Computed values

a-Si3N4 with 4.3 NH2/nm² and 4.3 NH/nm², HfCl4 adsorbed on a full inhibitor layer of 1,2-ethanedithiol (bound by ethanedithiol + NH2* → C2H5S2* + NH3; 3.4 per nm²), slab cell with a surface area of 1.16 nm² by transition-state theory on rev-vdW-DF2//r2SCAN+rVV10 (remark: not checked against measurements; one patch of a glass that a learned potential made; the reference layer relaxed to a lower form; the slab has a lower form; with estimated vibrations) -> activation energy for molecular desorption from the Arrhenius equation at 250 °C 1.00 eV, common logarithm of k_des in s⁻¹ for the molecularly adsorbed species leaving intact at 150 °C 5.5, common logarithm of k_des in s⁻¹ for the molecularly adsorbed species leaving intact at 250 °C 7.8, common logarithm of k_des in s⁻¹ for the molecularly adsorbed species leaving intact at 350 °C 9.4
non-crystalline In-Ga oxide of metal composition In:Ga = 1:2, O atom (bonded to 3 Ga; 3.21 Å from the defect) at interstitial H (charge +1; as a hydroxyl; nearest metals Ga at 2.4 Å, Ga at 2.4 Å, Ga at 2.7 Å, Ga at 2.8 Å and Ga at 3.0 Å) by DFT (r2SCAN) (remark: such values missed their lab check; a learned potential made the glass; includes a lasting rearrangement of the glass) -> ¹⁷O QCC (C_Q) 3.83 MHz, EFG tensor asymmetry 0.58
sublimation 1/3 Ga3(NMe2)3H6(s) → GaC2H8N(g), molecular solid, space group: P21/c, formula units per primitive cell: 4 by rev-vdW-DF2 (remark: this method missed its lab check on differences between like compounds) -> zero-point contribution to ΔH_sub -6.7 kJ/mol
single Sb adatom on α-cristobalite SiO2(101) with 4.9 F per nm², no reaction with the surface by HSE06+D3(BJ)//r2SCAN+rVV10 (remark: the same calculation in r2SCAN+rVV10 missed its lab check) -> single-atom adsorption strength relative to the gas-phase atom (higher = more strongly bound) 0.25 eV
adsorbed CH2C(C)CH2 on Ru(10-15) by r2SCAN+rVV10//rev-vdW-DF2 (remark: the same calculation in rev-vdW-DF2 missed its lab check) -> formation energy with CH4(g) and H2(g) as reference states 2.38 eV
GeBr⁺ formation from gas-phase GeBr2 (e⁻ + GeBr2 → GeBr⁺ + Br + 2e⁻) by ωB97M-V//ωB97X-D3(BJ) (remark: not checked against measurements) -> 0 K thermochemical threshold energy 10.59 eV
SiBr2⁺ formation from gas-phase SiBr3 (e⁻ + SiBr3 → SiBr2⁺ + Br + 2e⁻) by ωB97M-V//ωB97X-D3(BJ) (remark: not checked against measurements) -> 0 K thermochemical threshold energy 11.27 eV
Pca2₁ Hf0.5Zr0.5O2 with 18.8% Sn on the cation sites, no applied stress, random alloy modelled by one Hf13Zr13Sn6O64 SQS, single-domain, axis convention: 1 the longest axis, 3 parallel to P on the fluorite-referenced branch by r2SCAN+rVV10 -> e33^clamped-ion 0.56 C m⁻², relaxed-ion minus clamped-ion piezoelectric constant e33 -3.24 C m⁻², C33 at fixed internal atomic coordinates 436 GPa
NH3 adsorbed on Cl-terminated Si(100)-(2×1) with one Cl per dimer atom, undissociated, 0.85 molecules/nm² by ωB97M-V//r2SCAN+rVV10 (remark: not checked against measurements) -> binding energy to the surface (negative if bound) -0.26 eV
an extra Li atom in hydrogenated amorphous silicon carbide (SiC:H) with 42% H, Fermi level at mid-gap by DD-PBE0 on r2SCAN geometries (remark: not checked against measurements; the glass is a bond-switching model) -> preferred charge state 1 e
the gas-phase dissociation Ga(acac)3 → Ga(acac)2 + acac, acac: acetylacetonato by r2SCAN-D4//ωB97X-D3(BJ) (remark: not checked against measurements) -> bond dissociation energy D_0 4.03 eV
CH3NHCCH/CoAl(110) with mixed Al/Co termination by detailed balance with unit sticking on r2SCAN+rVV10//rev-vdW-DF2 (remark: the same calculation in rev-vdW-DF2 missed its lab check on binding energies; the slab's lower magnetic state isn't used) -> log10 of the desorption rate constant in s⁻¹ at 200 °C -20.7, log10 of the desorption rate constant in s⁻¹ at 300 °C -14.0, log10 of the desorption rate constant in s⁻¹ at 400 °C -9.3
a single Ru adatom on Mo(110) under 3% of biaxial tension by transition-state theory on PBEsol with r2SCAN+rVV10's prefactor (remark: not checked against measurements) -> jump rate per path along the easiest diffusion direction at 25 °C 1.5 s⁻¹, jump rate per path along the easiest diffusion direction at 100 °C 400 s⁻¹, jump rate per path along the easiest diffusion direction at 250 °C 230000 s⁻¹, jump rate per path along the easiest diffusion direction at 400 °C 7.7e+06 s⁻¹
gas-phase reaction Nb(OiPr)5 + H2O → Nb(OH)(OiPr)4 + iPrOH by PBE0-D3(BJ) -> absolute wavenumber of the transition state's imaginary normal mode 840 1/cm, O-H distance of the breaking bond at the TS 1.218 Å, Nb-O distance of the breaking bond at the TS 2.193 Å, dTS(O-H), forming bond 1.191 Å, dTS(Nb-O), forming bond 2.230 Å
2H-MoS2 (P63/mmc) with V on 12.5% of the Mo sites (2.3×10²¹ cm⁻³), bulk layered crystal, periodic array of neutral dopants, at the undoped r2SCAN+rVV10 lattice, no spin-orbit coupling by HSE06 on r2SCAN+rVV10 geometries (remark: this method missed its lab check) -> calculated Δ(EC − EV) of the pristine host with the same density p of jellium-compensated holes -0.072 eV, optical effective mass of the undoped host with the same number of holes in a jellium background 0.862 m_0, ħω_p (unscreened, undoped host with jellium background, equal hole density) 1.92 eV
gas-phase dissociation SiF3(NHtBu)⁺ → SiF2(NHtBu) + F⁺ by ωB97M-V//ωB97X-D3(BJ) (remark: not checked against measurements) -> D(0 K) 15.28 eV